DFT results

formula & symmetry & system & functional & D(E) averaged from about 0.2 eV below to about 0.2 eV above E$_F$ [states/eV per atom] \\
\hline
Hf$_4$MgN$_5$ & - & (001) thin film, slab thickness ca. 9 Å, Miller indices {100} referred to the underlying cubic lattice & DFT-r2SCAN & 0.167 \\
Zr4CN3 & P-3m1 & (11-20) surface, 8.0 Å film & DFT (LDA) & 0.602 \\